We ran EAM (force field) on W₃Mo₂Ni [Amm2, no. 38] and found that its shear modulus (Hill average) is 121.7 GPa, its Young's modulus (Hill average) is 313.3 GPa, its Poisson's ratio (Hill average) is 0.287, its longitudinal speed of sound in a polycrystal is 5.309 km/s, its transverse speed of sound in a polycrystal is 2.900 km/s and its elastic Debye temperature is 387.5 K.
When Lu8CNO6 [Fm-3m] is calculated with MACE-MPA-0 (machine-learned potential), the shear modulus (Hill average) is 74.00 GPa, the Young's modulus (Hill average) is 191.2 GPa, the highest zone-centre vibration of the computed cell is 483.2 cm⁻¹, the energy of mixing from Lu4NO3 and Lu4CO3 in the Pm-3m structure is -10.23 meV/atom, the Poisson's ratio (Hill average) is 0.292 and the longitudinal speed of sound in a polycrystal is 4.591 km/s.
When CuAuO₂ [P6₃/mmc, no. 194] is calculated with MACE-MPA-0 (machine-learned potential), the shear modulus (Hill average) is 28.18 GPa, the Young's modulus (Hill average) is 78.77 GPa, the elastic constant C11 is 139.1 GPa, the elastic constant C12 is 103.7 GPa, the elastic constant C13 is 105.0 GPa and the elastic constant C33 is 323.6 GPa.
We ran PET-OMat-S (machine-learned potential) on Cd₄Hg₂SeSTe₄ [C222, no. 21] and found that its shear modulus (Hill average) is 13.90 GPa, its Young's modulus (Hill average) is 37.11 GPa, its highest zone-centre vibration of the computed cell is 220.4 cm⁻¹, its energy of mixing from Cd2HgSTe2 and Cd2HgSeTe2 in the I-4m2 structure is -0.226 meV/atom, its Poisson's ratio (Hill average) is 0.335 and its longitudinal speed of sound in a polycrystal is 3.040 km/s.